Simulation summary

| Compound | Symmetry | Functional | Modulus of rigidity (G) [GPa] | Modulus of elasticity in tension [GPa] |
|---|---|---|---|---|
| W18CoZn17N36 | #164 | r2SCAN meta-GGA | 120 | 317 |